DFT results

compound, space group, case, method, result
tetragonal SrZrO3, I4/mcm, -0.8% uniaxial strain along [001], DFT (PBE), conduction-band effective mass 0.68 mₑ
ordered Sn0.5Ge0.25Si0.25, "Pmm2, no. 25", -, PET-MAD-S 1.6 (machine-learned potential), VRH shear modulus G 28.52 GPa; Young's modulus (Voigt–Reuss–Hill average) 72.65 GPa